Simulation summary

r2SCAN meta-GGA run on iridium aluminum germanide (IrAl4Ge) (I41/amd), (101)-oriented surface, outermost layer 2 Al, subsurface Ir and, on the other side, outermost layer Ge, subsurface 2 Al finished: average surface energy = 1.41 J/m², mean tensile surface stress τ (in-plane average) = 1.0 N/m
HSE06 hybrid DFT run on lithium chromium diphosphate (100) (P21), outermost layer O, subsurface O, from the bulk band edges finished: EA = 4.41 eV
r2SCAN with HSE06 band edges run on Tb3ONSe2 (C2/m), V_N defect, in the growth regime where the defect forms most readily (remark: further charges may be stable) finished: defect formation energy ΔHD,q (q = +3, EF = EV) = -3.89 eV, defect formation energy ΔHD,q (q = +2, EF = EV) = -2.88 eV, defect formation energy ΔHD,q (q = +1, EF = EV) = -1.11 eV
r2SCAN meta-GGA run on Pr5Sn3 intermetallic (P63/mcm), (10-11)-oriented surface, outermost layer half a plane of Pr, subsurface Sn, Pr, PrSn, Pr, Sn and 2 Pr finished: surface energy γ = 0.94 J/m²
r2SCAN meta-GGA run on double perovskite barium gadolinium niobate (100) (I4/m), outermost layer O, subsurface O and Ba2GdNbO2 finished: displacement of surface oxygen atoms away from the middle of the slab = -0.36 Å
r2SCAN with HSE06 band edges run on barium platinum phosphide (BaPt2P3) (P21/c), C_P defect, 4e site at (0.46, 0.15, 0.17), most favorable growth conditions for the defect (remark: further charges may be stable) finished: defect formation energy ΔHD,q (q = +1, EF = EV) = 1.88 eV, defect formation energy ΔHD,q (q = -1, EF = EV) = 2.57 eV
r2SCAN+rVV10 with HSE06 band edges run on 2H-tungsten(IV) selenide, H_i defect, in the growth regime where the defect forms most readily finished: defect formation energy ΔHD,q (q = +1, EF = EV) = 0.94 eV, defect formation energy ΔHD,q (q = 0, EF = EV) = 2.11 eV, defect formation energy ΔHD,q (q = -1, EF = EV) = 3.56 eV
r2SCAN with HSE06 band edges run on monocalcium gallate (Pna21), H_i defect, in the growth regime where the defect forms most readily finished: defect formation energy ΔHD,q (q = +1, EF = EV) = -2.32 eV, defect formation energy ΔHD,q (q = -1, EF = EV) = 6.03 eV